trigonal ZrNbCGa [P3̄m1, trigonal]; SG4; near-Fermi-level density of states (DOS, window half-width ≈ 0.2 eV): 0.287 states/eV per atom
LiZn2InSe4 [I-42m]; optB88-vdW (remark: doubtful: it includes the strain energy of another functional's geometry); formation enthalpy: -0.80 eV/atom
trigonal Sc₂S [P3̄m1, trigonal]; SCAN; near-Fermi-level density of states (DOS, window half-width ≈ 0.2 eV): 0.999 states/eV per atom; Fermi velocity averaged over the Fermi surface: 2.419 10⁵ m/s
tetragonal CaRhGeSi₂ [I4mm, tetragonal]; DFT-HSE06 (remark: without LO-TO splitting); top zone-centre optical mode: 368 cm-1